Ta3VGa4 in Cm by DFT-r2SCAN (remark: doubtful: the cell and its end members may not have kept one structure) -> enthalpy of mixing ΔH_mix from the Cmcm end members TaGa and VGa 39.56 meV atom⁻¹